Computed values

Compound	Symmetry	System	Method	Lowest static frequency in the superlattice at 300 K by SCPH in a learned potential [cm⁻¹]	Static frequency of the softest mode that doubles the cell at 300 K by SCPH in a learned potential [cm⁻¹]	Anharmonicity σ, with zero-point motion, at 300 K by SCPH in a learned potential	Vibrational free energy at 300 K by SCPH in a learned potential [meV per atom]	Temperature from which it is stable by SCPH in a learned potential [K]	Anharmonicity σ, without zero-point motion, at 300 K by SCPH in a learned potential
YCo₂Ga₃	P6/mmm	temperature: 300	PET-OMat, anharmonic (SCPH), on a structure that the potential relaxed and DFT didn't	47	47	0.22	-26.9	0.0	0.22